Calculated properties

r²SCAN predicts that CuSiSbS (space group R3m, rhombohedral) has a density ρ of 4.658 g cm⁻³, a mean distance to the closest neighbouring atom of 2.293 angstrom, a length of lattice vector a of 3.961 angstrom, a c-axis lattice parameter of 19.32 angstrom and an average distance from the Sb site to its 4 nearest neighbors of 2.584 angstrom. r²SCAN gives HfNb3Si2Ge2 (space group Pm, monoclinic) (shear strain of +3.6% between the [001] and [010] directions) a density of states within about 0.2 eV of the Fermi energy of 0.518 states/eV per atom, a ΔE vs. the undeformed cell of 8.213 meV/atom and a shearing stress (τ) of 4.493 GPa. r²SCAN gives Pd3In (space group Pm-3m, cubic) (+1.6% axial strain in the [111] direction) a density of states within about 0.2 eV of the Fermi energy of 0.758 states/eV per atom, an average v_F of 3.696 10⁵ m/s, a ΔE vs. the undeformed cell of 2.140 meV/atom and a longitudinal stress in uniaxial tension (+) or compression (−) of 2.733 GPa. optB88-vdW predicts that RhCo2Ru2Al5 (space group P4/mmm, tetragonal) has a ΔH_f of -0.72 eV atom⁻¹. rVV10 predicts that As2SeSBr2 (space group Pm, monoclinic) has a harmonic average of the effective mass of holes over crystal directions of 1.636 m_0. r²SCAN gives Nb4Mn (space group I4/m, tetragonal) a density of states within about 0.2 eV of the Fermi energy of 0.868 states/eV per atom. HSE06 gives ZnCdGe2As4 (space group P1, triclinic) a calculated min. direct gap of 0.693 eV. M06-2X gives silicon tetrachloride (SiCl4) (space group I-43m, cubic) a calculated E_g of 9.72 eV. PBEsol+DMFT predicts that Nb2V2CN3 (space group Cmmm) has a calculated E_g of 0.00 eV. LDA gives CdZn4SeTe4 (space group Imm2, orthorhombic) a calculated E_g of 1.01 eV. optB86b-vdW gives Co4CuAl5 (space group P4/mmm, tetragonal) (remark: doubtful: it includes the strain energy of another functional's geometry) a ΔH_f of -0.54 eV atom⁻¹. PBEsol gives a two-dimensional (2D) nanosheet of BiSbSe3 a harmonic average of the effective mass of holes over crystal directions of 0.637 m_0.